r²SCAN+rVV10 run on LiTa2Se4 [Pnnm] finished: calculated energy gap = 0.00 eV
HSE06 run on La4Te7 [P-4b2] finished: calculated energy gap = 0.00 eV